First-principles data

According to HISS, a Si dangling bond (backed by three Si) with added O near the interface of nitrided SiO2 on Si(001) (1.4 Å into the Si from interface 1) (remark: one site in one model; the site was built around H, so may be tight; a lower structure may be missing; the passivant also bonds to other atoms; not checked against measurements) has an oxygen binding energy (positive when bound, relative to the free atom) for a charge-conserving reaction at q = -1 of 6.15 eV and a dissociation energy to release a free O atom with the Fermi level at the CBM of Si (positive if bound) of 6.15 eV.
At the PBE0-D3(BJ)/SMD//B3LYP-D4 level, the aqueous cleavage of the Si-Si bond of Si(OH)F-Si on an edge of a ten-atom cage cut from silicon and capped with H, as on a (100) face (a cluster model of silicon) by water (helped by H3PO4) (3 further explicit waters, etchant at 1 mol/L, associative path) (remark: this method missed its lab check) shows a free energy of activation ΔG_act (25 °C, max. rise from reactants or any prior minimum) of 85.4 kJ/mol and a log₁₀(k_TST/s⁻¹) per bond (25 °C, [etchant] = 1 M) of -2.2.
According to PBEsol (partly with r2SCAN force constants) + T-matrix and Boltzmann transport, zirconium on the aluminum site (Zr(Al)) in wurtzite AlN (defects with charge -1 and 2 unpaired electrons, no phonon scattering by free carriers, mean over crystal directions) (remark: the same calculation in r2SCAN missed its lab check on dopants that give free carriers; the defect's scattering is probably a little low; leaves out scattering by the defect's spin or reorientation; from a small supercell, whose images affect the defect strongly) has a defect concentration for a 10% reduction in lattice thermal conductivity at 300 K of 2.2e+18 cm^-3 and a defect concentration for a 50% reduction in lattice thermal conductivity at 300 K of 3.7e+19 cm^-3.
At the DD-RSH-CAM level, rhenium on the zirconium site (Re(Zr)) in ferroelectric orthorhombic ZrO2 (remark: spin-orbit coupling matters here, and is left out; less sure for a partly filled d or f shell) shows a transition level ε(1−/4−) measured from the VBM of 5.42 eV and a transition level ε(1−/4−) measured down from the CBM of 1.06 eV.